Relaxed structures from a DFT study of interstitial O near the interface of Si4O5N2 on Si(001)

They can include metastable forms and reference structures, such as a clean host or a free molecule. Learned potentials proposed many of the starting structures, and made any amorphous part.

A periodic cell (H6N22O55Si154), relaxed in r2SCAN:
237
Lattice="11.5491 0 0 0 11.5491 0 -0.5436 -0.5228 28.8671" pbc="T T T"
O 10.908 7.282 0.157
O 3.308 11.329 0.327
O 0.401 11.353 0.299
Si 10.307 11.414 0.502
Si 9.297 3.837 0.557
O 5.156 6.026 0.593
Si 4.95 11.255 0.627
Si 2.19 3.563 0.664
Si 4.575 7.535 0.654
Si 5.191 3.286 0.829
Si 9.467 7.444 1.001
Si 2.276 7.587 1.012
Si 1.85 11.354 1.121
Si 9.566 1.788 1.806
O 5.556 8.072 1.841
Si 5.479 5.237 2.037
Si 1.796 5.529 2.026
Si 9.562 9.576 1.958
Si 5.491 1.459 2.134
Si 1.841 1.828 2.236
Si 9.389 5.509 2.219
Si 5.542 9.665 2.284
Si 1.825 9.423 2.376
Si 7.592 1.721 3.257
Si 11.357 1.859 3.41
Si 7.402 5.6 3.409
Si 11.409 5.558 3.426
Si 7.627 9.652 3.383
Si 3.657 5.562 3.505
Si 11.347 9.454 3.511
Si 3.704 1.725 3.631
Si 3.696 9.568 3.736
Si 7.508 3.649 4.729
Si 7.514 7.607 4.691
Si 7.596 -0.065 4.81
Si 11.366 7.498 4.809
Si 11.373 11.448 4.779
Si 3.71 3.688 4.914
Si 11.388 3.703 4.858
Si 3.71 7.515 4.87
Si 3.652 11.448 5.05
Si 9.418 7.532 6.13
Si 9.488 -0.105 6.187
Si 1.757 3.684 6.235
Si 5.658 3.673 6.211
Si 9.425 3.702 6.16
Si 1.747 7.534 6.182
Si 5.661 7.554 6.169
Si 5.674 11.428 6.211
Si 1.678 -0.114 6.251
Si 5.67 5.63 7.542
Si 9.432 5.632 7.536
Si 1.723 9.474 7.531
Si 5.646 9.479 7.532
Si 9.459 9.479 7.501
Si 1.739 1.781 7.609
Si 5.646 1.766 7.586
Si 9.469 1.794 7.566
Si 1.76 5.631 7.575
Si 3.682 9.489 8.843
Si 3.701 1.753 8.911
Si 7.554 1.762 8.941
Si 3.721 5.639 8.903
Si 7.55 5.636 8.947
Si 11.367 5.637 8.922
Si 7.559 9.494 8.903
Si 11.368 9.486 8.897
Si 11.379 1.781 8.954
Si 3.718 3.684 10.242
Si 3.689 7.604 10.24
Si -0.159 -0.161 10.304
Si 3.701 -0.183 10.254
Si 7.552 -0.157 10.318
Si -0.157 3.7 10.287
Si 7.542 3.686 10.272
Si -0.165 7.592 10.271
Si 7.551 7.59 10.276
Si 1.807 -0.201 11.637
Si 9.457 3.65 11.614
Si 1.805 3.669 11.606
Si 5.622 3.69 11.628
Si 1.772 7.575 11.63
Si 9.473 7.614 11.636
Si 5.605 7.668 11.608
Si 5.593 -0.158 11.655
Si 9.479 -0.147 11.692
Si 9.496 5.616 12.844
Si 5.571 5.703 12.847
Si 1.792 5.606 12.925
Si 1.835 1.728 12.969
Si 5.609 1.758 13.014
Si 9.485 1.776 13.065
Si 1.813 9.464 13.075
Si 5.632 9.532 13.112
Si 9.462 9.503 13.089
Si 7.539 5.77 14.066
Si -0.169 5.463 14.213
Si -0.062 1.672 14.336
Si 3.713 5.7 14.29
Si 7.512 1.731 14.404
Si 3.708 1.812 14.417
Si -0.139 9.426 14.416
Si 3.723 9.477 14.521
Si 7.562 9.639 14.53
Si 7.288 3.859 15.312
Si -0.121 7.355 15.535
Si 7.534 7.557 15.595
Si 0.027 3.58 15.692
Si 3.635 3.823 15.702
Si -0.185 -0.207 15.801
Si 3.726 -0.086 15.822
Si 3.741 7.496 15.865
Si 7.6 -0.002 16.093
O 10.278 3.109 16.601
Si 5.578 4.464 16.798
Si 9.477 7.062 16.78
Si 8.863 3.835 16.907
Si 5.776 6.812 16.946
Si 1.703 6.882 16.926
Si 1.735 0.181 17.034
H 1.721 1.679 17.064
Si 1.8 4.388 17.065
Si 5.54 -0.037 17.351
N 9.251 5.412 17.428
Si 9.66 -0.028 17.478
O 8.127 2.774 17.942
O 1.359 7.827 18.231
O 5.304 10.104 18.227
O 5.867 3.967 18.372
N 9.761 7.617 18.42
O 9.491 10.207 18.427
N 5.564 1.321 18.509
O 6.271 6.98 18.508
O 10.162 1.093 18.583
O 1.995 3.692 18.551
Si 6.721 2.631 18.725
Si 9.673 5.997 18.961
Si 1.792 -0.076 19.37
Si 9.377 8.931 19.414
O 11.099 5.419 19.465
O 3.382 8.632 19.597
Si 4.385 9.91 19.581
N 3.495 -0.15 19.67
Si 1.77 8.353 19.698
Si 4.465 1.264 19.87
Si 7.117 7.08 19.891
N 0.993 1.475 19.953
Si 1.886 3.02 20.03
N 7.781 8.686 20.002
N 1.135 9.965 20.05
Si 10.813 1.304 20.064
N 8.452 5.926 20.135
O 7.186 2.412 20.251
N 3.432 2.499 20.61
O 1.315 7.082 20.685
O 7.495 -0.265 20.816
Si 0.408 5.681 20.823
O 10.338 9.01 20.774
O 5.391 9.678 20.823
O 10.063 2.475 20.91
H 6.121 6.863 20.94
O 10.578 -0.022 20.955
O 1.286 4.274 20.972
Si 6.997 9.758 21.069
Si -0.132 10.172 21.199
Si 6.943 1.191 21.318
N 5.265 1.075 21.441
Si 8.979 5.638 21.742
N 10.716 5.853 22.035
H 2.753 0.563 22.143
Si 3.784 1.602 22.129
O 8.578 4.154 22.244
Si 9.191 2.662 22.288
O 7.933 1.646 22.515
O 8.076 6.698 22.568
O 7.313 9.28 22.6
O 0.539 10.339 22.678
Si 7.215 7.829 23.322
O 5.626 7.446 23.371
O 10.139 2.448 23.57
O 3.88 2.059 23.691
H 1.225 4.714 23.737
Si 10.939 6.157 23.719
O 10.783 7.745 24.065
Si 0.997 10.876 24.168
H 7.051 4.394 24.329
N 0.844 5.46 24.305
O 3.212 8.101 24.343
O 2.504 -0.09 24.408
O 9.628 5.535 24.466
O 0.04 0.55 24.6
Si 4.693 7.523 24.692
Si 10.48 1.666 24.939
N 7.82 7.756 24.926
Si 3.555 1.032 24.953
N 0.861 9.479 25.14
N 7.089 4.957 25.167
Si 8.364 6.089 25.32
Si 10.888 8.749 25.342
O 4.908 0.28 25.428
O 4.584 6.036 25.374
O 9.776 9.914 25.43
O 9.209 0.925 25.617
Si 2.182 8.501 25.554
N 5.365 8.629 25.826
O 11.026 2.776 25.969
Si 1.336 5.544 25.96
Si 7.046 8.837 26.042
N 7.265 10.559 26.029
O 3.013 1.93 26.184
Si 5.714 5.15 26.167
O 1.8 7.07 26.217
Si 8.894 11.016 26.248
O 2.462 4.46 26.386
Si 5.927 -0.073 26.659
O 10.865 7.905 26.715
O 2.943 9.376 26.67
N 5.082 3.676 26.794
N 8.852 6.153 26.945
Si 3.389 3.288 27.026
N -0.007 5.249 27.004
Si 4.443 9.108 27.179
O 6.487 1.306 27.305
Si -0.397 3.608 27.342
O 6.279 6.038 27.416
Si 10.445 6.502 27.42
O 7.442 8.384 27.559
O 9.225 11.002 27.839
Si 6.069 2.76 27.928
N 5.093 10.546 27.883
Si 7.612 6.796 27.951
O 0.714 2.835 28.212
O 4.376 7.895 28.227
O 9.87 3.574 28.291
O 7.417 3.458 28.487
H 1.208 7.305 28.526
N 3.183 3.002 28.743

A periodic cell (H6N22O55Si154), relaxed in r2SCAN:
237
Lattice="11.5491 0 0 0 11.5491 0 -0.5436 -0.5228 28.8671" pbc="T T T"
O 10.914 7.288 0.166
O 0.396 11.35 0.297
O 3.305 11.323 0.324
Si 10.301 11.422 0.494
Si 9.299 3.843 0.571
O 5.152 6.02 0.594
Si 4.946 11.245 0.633
Si 2.195 3.558 0.654
Si 4.57 7.529 0.655
Si 5.198 3.282 0.83
Si 9.468 7.444 1.004
Si 2.269 7.585 1.011
Si 1.846 11.35 1.118
Si 9.558 1.789 1.809
O 5.547 8.066 1.845
Si 5.47 5.233 2.041
Si 1.785 5.524 2.018
Si 9.547 9.58 1.952
Si 5.483 1.454 2.136
Si 1.833 1.826 2.228
Si 9.372 5.515 2.23
Si 5.527 9.658 2.292
Si 1.813 9.42 2.373
Si 7.58 1.72 3.261
Si 11.348 1.859 3.407
Si 7.385 5.604 3.419
Si 11.397 5.558 3.425
Si 7.613 9.651 3.385
Si 3.641 5.557 3.501
Si 11.331 9.455 3.506
Si 3.691 1.724 3.626
Si 3.678 9.563 3.739
Si 7.489 3.647 4.733
Si 7.491 7.61 4.701
Si 7.576 -0.067 4.814
Si 11.346 7.498 4.806
Si 11.354 11.448 4.776
Si 3.69 3.684 4.912
Si 11.371 3.702 4.856
Si 3.686 7.509 4.869
Si 3.63 11.448 5.046
Si 9.399 7.532 6.132
Si 1.656 -0.112 6.247
Si 9.469 -0.106 6.188
Si 1.737 3.682 6.234
Si 5.635 3.67 6.212
Si 9.407 3.7 6.16
Si 1.724 7.533 6.181
Si 5.629 7.553 6.175
Si 5.647 11.427 6.211
Si 5.638 5.627 7.545
Si 9.409 5.63 7.536
Si 1.695 9.477 7.526
Si 5.601 9.481 7.535
Si 9.434 9.479 7.503
Si 1.713 1.78 7.609
Si 5.615 1.764 7.587
Si 9.445 1.793 7.567
Si 1.734 5.629 7.573
Si 3.67 1.751 8.916
Si 7.525 1.759 8.937
Si 3.688 5.634 8.909
Si 7.522 5.633 8.941
Si 11.343 5.634 8.922
Si 3.636 9.498 8.856
Si 7.519 9.491 8.889
Si 11.347 9.487 8.898
Si 11.354 1.78 8.956
Si 3.647 7.602 10.24
Si -0.185 -0.16 10.309
Si 3.65 -0.172 10.276
Si 7.508 -0.167 10.305
Si -0.186 3.698 10.289
Si 3.676 3.678 10.253
Si 7.506 3.684 10.267
Si -0.184 7.591 10.267
Si 7.513 7.592 10.263
Si 9.421 3.647 11.605
Si 1.763 3.659 11.627
Si 5.585 3.694 11.626
Si 1.741 7.562 11.647
Si 9.441 7.623 11.608
Si 5.567 7.674 11.595
Si 1.757 -0.175 11.682
Si 5.555 -0.155 11.655
Si 9.435 -0.17 11.668
Si 9.448 5.631 12.808
Si 5.515 5.714 12.836
Si 9.401 1.747 13.024
Si 1.737 1.754 13.049
Si 5.544 1.764 13.011
Si 1.749 5.587 12.952
Si 1.801 9.46 13.08
Si 5.619 9.532 13.104
Si 9.451 9.491 13.084
Si 7.495 5.798 14.025
Si -0.246 5.439 14.196
Si 3.682 5.691 14.315
Si -0.221 1.638 14.381
Si 7.456 1.736 14.385
Si 3.659 1.819 14.44
Si -0.144 9.384 14.417
Si 3.721 9.476 14.517
Si 7.557 9.634 14.521
Si 7.222 3.886 15.252
Si -0.098 7.312 15.546
Si 7.545 7.553 15.591
Si 11.018 3.556 15.666
Si 3.621 3.822 15.748
Si -0.177 -0.258 15.812
Si 3.74 -0.093 15.82
Si 3.758 7.506 15.871
Si 7.621 0 16.069
Si 8.932 3.862 16.704
Si 5.595 4.467 16.809
Si 9.502 7.058 16.776
O 0.491 3.786 16.935
Si 5.795 6.812 16.949
Si 1.757 0.191 17.029
H 1.759 1.685 17.031
Si 1.742 6.921 16.973
Si 5.577 -0.032 17.327
Si 1.934 4.465 17.265
N 9.291 5.396 17.409
Si 9.694 -0.033 17.48
O 8.256 2.732 17.752
O 1.375 7.938 18.222
O 5.36 10.111 18.212
O 6.027 3.958 18.349
N 9.788 7.61 18.415
O 10.265 1.13 18.524
N 5.641 1.343 18.461
O 6.299 6.978 18.507
O 9.499 10.226 18.451
Si 6.879 2.599 18.617
O 2.341 3.825 18.709
Si 9.716 5.975 18.944
Si 1.869 -0.03 19.369
Si 9.411 8.927 19.413
O 11.154 5.433 19.467
N 3.578 -0.103 19.643
O 3.429 8.669 19.591
Si 4.442 9.939 19.567
Si 1.814 8.405 19.702
Si 4.566 1.306 19.851
N 1.09 1.543 19.933
Si 7.156 7.053 19.885
Si 10.908 1.365 20.018
N 7.825 8.652 20.011
O 7.411 2.322 20.114
Si 2.013 3.067 20.112
N 8.497 5.906 20.123
N 1.206 10.021 20.076
N 3.531 2.491 20.69
O 1.358 7.115 20.668
O 7.609 -0.315 20.789
Si 0.455 5.71 20.829
O 10.388 9.054 20.758
O 5.444 9.703 20.812
O 10.648 0.04 20.903
O 10.177 2.538 20.878
H 6.16 6.83 20.933
O 1.338 4.308 21.022
Si 7.049 9.738 21.065
Si 7.096 1.167 21.236
Si -0.091 10.224 21.186
N 5.422 1.111 21.386
Si 9.022 5.643 21.733
N 10.754 5.879 22.034
Si 3.941 1.552 22.143
H 3 0.429 22.154
O 8.64 4.153 22.234
Si 9.293 2.679 22.255
O 8.058 1.634 22.446
O 8.101 6.689 22.559
O 7.343 9.269 22.602
O 0.531 10.387 22.688
Si 7.24 7.817 23.32
O 5.649 7.439 23.369
O 10.22 2.454 23.551
O 3.98 2.025 23.699
H 1.259 4.732 23.737
Si 10.963 6.164 23.724
O 10.799 7.748 24.077
Si 1.008 10.892 24.182
H 7.078 4.381 24.334
N 0.864 5.465 24.313
O 3.233 8.094 24.342
O 2.515 -0.073 24.403
O 9.651 5.533 24.463
O 0.062 0.558 24.656
Si 4.714 7.515 24.69
Si 10.492 1.677 24.94
N 7.842 7.748 24.925
Si 3.585 1.023 24.958
N 0.881 9.481 25.136
N 7.113 4.949 25.169
Si 8.388 6.083 25.321
Si 10.907 8.756 25.349
O 4.605 6.026 25.369
O 9.794 9.922 25.431
O 4.913 0.247 25.455
Si 2.203 8.503 25.55
O 9.201 0.93 25.577
N 5.385 8.616 25.829
O 10.986 2.796 25.984
Si 1.353 5.55 25.968
Si 7.066 8.83 26.041
N 7.278 10.552 26.032
O 3.03 1.94 26.168
Si 5.735 5.142 26.165
O 1.817 7.077 26.222
Si 8.904 11.027 26.234
O 2.481 4.467 26.394
Si 5.942 -0.089 26.677
O 10.879 7.917 26.727
O 2.967 9.381 26.661
N 5.099 3.67 26.796
N 8.871 6.151 26.948
Si 3.405 3.289 27.025
N 0.009 5.259 27.012
Si 4.46 9.097 27.181
O 6.495 1.295 27.317
Si -0.394 3.621 27.354
O 6.294 6.033 27.416
Si 10.46 6.511 27.429
O 7.461 8.379 27.558
O 9.235 11.036 27.827
Si 6.082 2.754 27.932
N 5.111 10.527 27.9
Si 7.626 6.791 27.95
O 0.73 2.83 28.194
O 4.377 7.88 28.224
O 9.901 3.606 28.34
O 7.438 3.451 28.471
H 1.207 7.31 28.524
N 3.193 2.995 28.74

A periodic cell (H6N22O55Si154, charge +1, net moment 1 μB), relaxed in r2SCAN:
237
Lattice="11.5491 0 0 0 11.5491 0 -0.5436 -0.5228 28.8671" pbc="T T T"
O 10.907 7.28 0.157
O 3.308 11.331 0.347
O 0.399 11.351 0.315
Si 10.302 11.415 0.499
Si 9.293 3.838 0.55
O 5.156 6.022 0.6
Si 4.953 11.26 0.623
Si 2.186 3.561 0.66
Si 4.58 7.534 0.654
Si 5.185 3.28 0.82
Si 9.464 7.442 0.994
Si 2.278 7.584 1.009
Si 1.847 11.354 1.128
Si 9.563 1.79 1.81
O 5.561 8.074 1.842
Si 5.479 5.231 2.039
Si 1.797 5.528 2.036
Si 9.555 9.573 1.96
Si 5.494 1.462 2.143
Si 1.837 1.832 2.249
Si 9.39 5.509 2.219
Si 5.542 9.662 2.294
Si 1.822 9.413 2.383
Si 7.594 1.72 3.262
Si 11.352 1.86 3.413
Si 7.405 5.594 3.409
Si 11.407 5.555 3.426
Si 7.627 9.652 3.39
Si 3.657 5.553 3.507
Si 11.34 9.457 3.511
Si 3.704 1.721 3.632
Si 3.69 9.563 3.741
Si 7.51 3.648 4.736
Si 7.516 7.603 4.693
Si 7.598 -0.067 4.817
Si 11.368 7.497 4.811
Si 11.371 11.446 4.787
Si 3.709 3.684 4.923
Si 11.386 3.705 4.865
Si 3.713 7.507 4.876
Si 3.654 11.441 5.058
Si 9.418 7.532 6.13
Si 9.486 -0.104 6.194
Si 1.756 3.682 6.238
Si 5.66 3.669 6.214
Si 9.425 3.7 6.165
Si 1.747 7.534 6.183
Si 5.664 7.552 6.171
Si 5.676 11.427 6.217
Si 1.675 -0.113 6.254
Si 5.667 5.628 7.544
Si 9.435 5.632 7.537
Si 1.729 9.473 7.534
Si 5.648 9.477 7.535
Si 9.462 9.477 7.502
Si 1.741 1.781 7.614
Si 5.646 1.766 7.591
Si 9.47 1.795 7.571
Si 1.761 5.629 7.577
Si 3.685 9.488 8.844
Si 3.702 1.752 8.914
Si 7.556 1.761 8.943
Si 3.722 5.639 8.904
Si 7.551 5.636 8.944
Si 11.368 5.638 8.921
Si 7.56 9.493 8.904
Si 11.369 9.485 8.897
Si -0.17 1.78 8.956
Si 3.716 3.684 10.242
Si 3.689 7.602 10.239
Si -0.155 -0.162 10.303
Si 3.704 -0.184 10.254
Si 7.553 -0.158 10.317
Si -0.153 3.701 10.285
Si 7.542 3.688 10.27
Si -0.161 7.59 10.269
Si 7.551 7.588 10.274
Si 1.808 -0.204 11.637
Si 1.806 3.668 11.607
Si 5.622 3.691 11.626
Si 9.459 3.65 11.611
Si 1.774 7.575 11.63
Si 9.475 7.615 11.634
Si 5.606 7.668 11.607
Si 5.595 -0.159 11.655
Si 9.481 -0.148 11.689
Si 9.497 5.616 12.841
Si 5.569 5.703 12.844
Si 1.793 5.606 12.923
Si 1.836 1.726 12.967
Si 5.61 1.76 13.011
Si 9.486 1.775 13.06
Si 1.815 9.462 13.075
Si 5.633 9.532 13.109
Si 9.463 9.503 13.086
Si 7.538 5.77 14.063
Si -0.167 5.461 14.211
Si -0.061 1.668 14.333
Si 3.713 5.7 14.291
Si 7.514 1.732 14.402
Si 3.709 1.811 14.417
Si -0.138 9.424 14.417
Si 3.724 9.478 14.522
Si 7.563 9.64 14.529
Si 7.288 3.86 15.309
Si -0.121 7.353 15.533
Si 7.534 7.556 15.591
Si 0.028 3.577 15.691
Si 3.635 3.822 15.7
Si -0.184 -0.209 15.798
Si 3.725 -0.087 15.82
Si 3.741 7.496 15.863
Si 7.599 -0.002 16.089
O 10.274 3.105 16.589
Si 5.578 4.463 16.797
Si 9.476 7.058 16.781
Si 8.863 3.832 16.906
Si 5.777 6.812 16.947
Si 1.702 6.881 16.928
Si 1.735 0.18 17.036
H 1.718 1.679 17.056
Si 1.8 4.386 17.067
Si 5.539 -0.037 17.353
N 9.251 5.408 17.426
Si 9.662 -0.028 17.481
O 8.125 2.768 17.933
O 1.357 7.827 18.229
O 5.302 10.103 18.223
O 5.87 3.966 18.367
N 9.757 7.616 18.416
O 9.488 10.205 18.422
N 5.562 1.321 18.505
O 1.994 3.688 18.548
O 6.272 6.979 18.504
O 10.163 1.093 18.581
Si 6.721 2.628 18.723
Si 9.671 5.995 18.962
Si 1.792 -0.077 19.374
Si 9.374 8.93 19.413
O 11.099 5.419 19.461
O 3.381 8.631 19.59
Si 4.384 9.909 19.579
N 3.495 -0.15 19.665
Si 1.77 8.352 19.697
Si 4.464 1.264 19.87
Si 7.115 7.079 19.891
N 0.992 1.474 19.951
Si 1.885 3.018 20.031
N 7.78 8.685 20
N 1.135 9.965 20.049
Si 10.812 1.303 20.066
N 8.45 5.925 20.134
O 7.189 2.408 20.246
N 3.432 2.498 20.609
O 1.315 7.081 20.683
O 7.495 -0.267 20.814
Si 0.407 5.68 20.82
O 10.337 9.007 20.77
O 5.391 9.678 20.82
O 10.063 2.474 20.909
H 6.117 6.862 20.938
O 10.577 -0.025 20.953
O 1.285 4.273 20.969
Si 6.996 9.758 21.068
Si -0.133 10.169 21.198
Si 6.944 1.189 21.317
N 5.266 1.075 21.438
Si 8.977 5.636 21.741
N 10.715 5.852 22.033
H 2.752 0.565 22.143
Si 3.785 1.603 22.129
O 8.577 4.153 22.244
Si 9.19 2.662 22.288
O 7.933 1.645 22.514
O 8.074 6.695 22.569
O 7.311 9.279 22.6
O 0.537 10.333 22.678
Si 7.213 7.828 23.32
O 5.623 7.446 23.372
O 10.138 2.449 23.57
O 3.88 2.057 23.693
H 1.24 4.728 23.733
Si 10.938 6.157 23.718
O 10.779 7.744 24.065
Si 0.995 10.872 24.165
H 7.047 4.393 24.328
N 0.843 5.462 24.307
O 3.208 8.101 24.349
O 2.502 -0.093 24.409
O 9.63 5.532 24.469
O 0.037 0.545 24.597
Si 4.69 7.523 24.69
Si 10.481 1.665 24.934
N 7.818 7.755 24.926
Si 3.552 1.028 24.95
N 0.858 9.478 25.143
N 7.087 4.955 25.167
Si 8.363 6.088 25.316
Si 10.886 8.748 25.34
O 4.904 0.278 25.434
O 4.58 6.037 25.377
O 9.773 9.913 25.432
O 9.21 0.928 25.62
Si 2.178 8.5 25.558
N 5.363 8.629 25.827
O 11.033 2.77 25.967
Si 1.333 5.545 25.96
Si 7.046 8.836 26.04
N 7.265 10.558 26.032
O 3.009 1.927 26.184
Si 5.712 5.151 26.164
O 1.798 7.07 26.227
Si 8.894 11.018 26.243
O 2.457 4.46 26.394
Si 5.928 -0.073 26.657
O 10.861 7.906 26.717
O 2.939 9.374 26.678
N 5.078 3.676 26.795
N 8.848 6.151 26.945
Si 3.386 3.285 27.018
N -0.011 5.248 27.005
Si 4.441 9.108 27.176
O 6.49 1.304 27.309
Si -0.404 3.607 27.335
O 6.272 6.035 27.42
Si 10.44 6.501 27.417
O 7.438 8.383 27.561
O 9.226 11.005 27.839
Si 6.065 2.758 27.922
Si 7.607 6.795 27.945
N 5.091 10.546 27.887
O 0.698 2.835 28.224
O 4.379 7.9 28.235
O 9.856 3.567 28.277
O 7.402 3.46 28.501
H 1.203 7.303 28.526
N 3.177 2.995 28.743

A periodic cell (H6N22O55Si154), relaxed in r2SCAN:
237
Lattice="11.5491 0 0 0 11.5491 0 -0.5436 -0.5228 28.8671" pbc="T T T"
O 10.912 7.285 0.157
O 3.312 11.332 0.326
O 0.405 11.356 0.298
Si 10.311 11.417 0.501
Si 9.3 3.84 0.556
O 5.16 6.029 0.592
Si 4.954 11.258 0.627
Si 2.193 3.567 0.665
Si 4.58 7.538 0.654
Si 5.193 3.288 0.828
Si 9.471 7.447 1.001
Si 2.28 7.59 1.012
Si 1.854 11.357 1.121
Si 9.571 1.791 1.805
O 5.561 8.075 1.841
Si 5.482 5.239 2.036
Si 1.8 5.532 2.027
Si 9.566 9.579 1.957
Si 5.495 1.462 2.134
Si 1.846 1.831 2.236
Si 9.393 5.512 2.218
Si 5.546 9.668 2.284
Si 1.83 9.426 2.375
Si 7.596 1.724 3.256
Si 11.361 1.862 3.41
Si 7.406 5.603 3.408
Si 11.412 5.562 3.426
Si 7.631 9.655 3.382
Si 3.662 5.565 3.504
Si 11.351 9.457 3.511
Si 3.708 1.728 3.631
Si 3.701 9.571 3.736
Si 7.513 3.651 4.729
Si 7.519 7.609 4.691
Si 7.601 -0.062 4.809
Si 11.37 7.501 4.809
Si 11.377 11.451 4.779
Si 3.714 3.691 4.914
Si 11.392 3.706 4.857
Si 3.715 7.518 4.87
Si 3.656 11.451 5.05
Si 9.422 7.535 6.13
Si 9.493 -0.102 6.187
Si 1.761 3.687 6.234
Si 5.663 3.676 6.21
Si 9.429 3.705 6.16
Si 1.752 7.537 6.181
Si 5.666 7.557 6.169
Si 5.679 11.431 6.211
Si 1.682 -0.111 6.251
Si 5.675 5.633 7.541
Si 9.437 5.635 7.536
Si 1.728 9.477 7.531
Si 5.651 9.482 7.532
Si 9.464 9.482 7.5
Si 1.744 1.784 7.609
Si 5.651 1.769 7.585
Si 9.474 1.797 7.566
Si 1.765 5.634 7.575
Si 3.687 9.492 8.842
Si 3.706 1.756 8.91
Si 7.559 1.765 8.941
Si 3.726 5.642 8.902
Si 7.555 5.639 8.946
Si 11.372 5.64 8.921
Si 7.564 9.497 8.903
Si 11.373 9.489 8.897
Si -0.165 1.785 8.954
Si 3.722 3.687 10.242
Si 3.693 7.607 10.24
Si -0.154 -0.158 10.304
Si 3.706 -0.18 10.253
Si 7.557 -0.154 10.318
Si -0.152 3.703 10.287
Si 7.547 3.69 10.271
Si -0.16 7.595 10.271
Si 7.556 7.593 10.276
Si 1.811 -0.198 11.637
Si 1.809 3.672 11.606
Si 5.626 3.693 11.628
Si 9.462 3.653 11.614
Si 1.777 7.578 11.63
Si 9.478 7.618 11.636
Si 5.61 7.671 11.607
Si 5.597 -0.155 11.655
Si 9.483 -0.143 11.692
Si 9.5 5.619 12.844
Si 5.575 5.706 12.846
Si 1.797 5.609 12.925
Si 1.84 1.731 12.969
Si 5.614 1.762 13.014
Si 9.489 1.78 13.065
Si 1.817 9.467 13.075
Si 5.636 9.536 13.112
Si 9.466 9.507 13.089
Si 7.544 5.773 14.065
Si -0.164 5.466 14.213
Si -0.057 1.675 14.335
Si 3.718 5.703 14.29
Si 7.517 1.735 14.404
Si 3.713 1.815 14.417
Si -0.134 9.429 14.416
Si 3.727 9.481 14.521
Si 7.566 9.643 14.53
Si 7.291 3.863 15.312
Si -0.117 7.358 15.535
Si 7.537 7.56 15.595
Si 0.031 3.583 15.692
Si 3.639 3.826 15.702
Si -0.181 -0.204 15.801
Si 3.73 -0.083 15.822
Si 3.745 7.499 15.865
Si 7.603 0.002 16.092
O 10.281 3.112 16.599
Si 5.582 4.468 16.798
Si 9.48 7.066 16.78
Si 8.867 3.839 16.906
Si 5.78 6.816 16.946
Si 1.707 6.886 16.926
Si 1.739 0.185 17.034
H 1.725 1.683 17.063
Si 1.803 4.392 17.065
Si 5.544 -0.034 17.351
N 9.255 5.415 17.428
Si 9.664 -0.024 17.478
O 8.131 2.777 17.94
O 1.363 7.831 18.232
O 5.307 10.108 18.228
O 5.871 3.971 18.372
N 9.764 7.621 18.419
O 9.493 10.212 18.427
N 5.567 1.325 18.508
O 6.272 6.984 18.508
O 10.165 1.097 18.584
O 1.998 3.697 18.551
Si 6.725 2.634 18.724
Si 9.676 6.001 18.961
Si 1.795 -0.072 19.37
Si 9.379 8.935 19.413
O 11.103 5.423 19.465
O 3.385 8.637 19.598
Si 4.388 9.915 19.582
N 3.499 -0.145 19.67
Si 1.774 8.357 19.698
Si 4.468 1.268 19.869
Si 7.12 7.084 19.89
N 0.996 1.479 19.953
Si 1.889 3.024 20.03
N 7.784 8.69 20.002
N 1.138 9.97 20.05
Si 10.816 1.308 20.065
N 8.456 5.93 20.134
O 7.192 2.414 20.249
N 3.436 2.503 20.61
O 1.319 7.086 20.685
O 7.499 -0.262 20.817
Si 0.412 5.685 20.822
O 10.34 9.014 20.773
O 5.394 9.683 20.823
O 10.067 2.479 20.91
H 6.125 6.867 20.941
O 10.581 -0.018 20.956
O 1.289 4.278 20.972
Si 7 9.762 21.069
Si -0.129 10.176 21.198
Si 6.947 1.195 21.317
N 5.269 1.08 21.44
Si 8.982 5.642 21.741
N 10.719 5.857 22.034
H 2.757 0.568 22.142
Si 3.788 1.608 22.129
O 8.581 4.158 22.244
Si 9.194 2.667 22.288
O 7.936 1.651 22.515
O 8.079 6.702 22.567
O 7.316 9.284 22.601
O 0.543 10.341 22.678
Si 7.218 7.833 23.322
O 5.629 7.449 23.37
O 10.142 2.453 23.571
O 3.883 2.063 23.692
H 1.221 4.709 23.742
Si 10.942 6.161 23.719
O 10.788 7.748 24.066
Si 1 10.88 24.167
H 7.056 4.394 24.33
N 0.848 5.463 24.304
O 3.215 8.104 24.343
O 2.507 -0.085 24.407
O 9.631 5.538 24.466
O 0.043 0.554 24.598
Si 4.696 7.526 24.692
Si 10.484 1.671 24.939
N 7.824 7.76 24.925
Si 3.558 1.036 24.953
N 0.864 9.483 25.14
N 7.093 4.96 25.167
Si 8.368 6.093 25.32
Si 10.892 8.753 25.342
O 4.911 0.283 25.428
O 4.588 6.04 25.374
O 9.779 9.918 25.429
O 9.213 0.93 25.617
Si 2.186 8.504 25.554
N 5.369 8.632 25.826
O 11.032 2.779 25.968
Si 1.339 5.547 25.96
Si 7.05 8.841 26.042
N 7.269 10.563 26.028
O 3.016 1.935 26.183
Si 5.718 5.153 26.166
O 1.802 7.074 26.216
Si 8.898 11.02 26.247
O 2.465 4.464 26.387
Si 5.931 -0.07 26.659
O 10.868 7.91 26.716
O 2.947 9.379 26.67
N 5.085 3.679 26.794
N 8.856 6.157 26.945
Si 3.392 3.292 27.026
N -0.005 5.253 27.003
Si 4.447 9.112 27.178
O 6.492 1.31 27.305
Si -0.395 3.611 27.341
O 6.282 6.043 27.415
Si 10.448 6.505 27.42
O 7.446 8.388 27.558
O 9.229 11.006 27.838
Si 6.071 2.763 27.929
N 5.097 10.549 27.883
Si 7.616 6.8 27.951
O 0.715 2.839 28.215
O 4.38 7.898 28.227
O 9.869 3.576 28.285
O 7.418 3.461 28.49
H 1.211 7.309 28.526
N 3.185 3.005 28.742
